When monoclinic As1 Ca4 P7 in Cm is calculated with HSE06 (remark: doubtful: it includes the strain energy of another functional's geometry), the mixing enthalpy with respect to P21/m CaAs2 and P21/m CaP2 is 18.76 meV atom⁻¹.